Computed values

With DFT (r2SCAN), we obtain for a substitutional Ge impurity at the Si site (GeSi) in β-silicon nitride (net charge 0 e) (remark: such values missed their lab check) an initial-state ΔE$_{B}$(N 1s), defective minus perfect crystal, for a single atom 1.8 Å from the defect centre (lower signed value of 2 site types there) of 0.08 eV, an average initial-state N 1s core-level shift (CLS, binding-energy scale) from pristine bulk for 3 atoms in the shell 1.8 Å from the defect center, higher in value of the shell's 2 environments of 0.14 eV, an initial-state shift in N 1s core-electron binding energy (ΔCEBE) from its perfect-crystal value, for a single atom 3.1 Å from the defect center of 0.10 eV, an initial-state shift in N 1s core-electron binding energy (ΔCEBE) from its perfect-crystal value, for a single atom 3.3 Å from the defect center of 0.06 eV and an average change in nitrogen 1s binding energy from its perfect-crystal value for 2 atoms 3.4 Å from the defect center (initial-state approximation) of 0.06 eV.